r2SCAN meta-GGA predicts that ErWO4Br in P-1 has a formation energy of -2.76 eV/atom.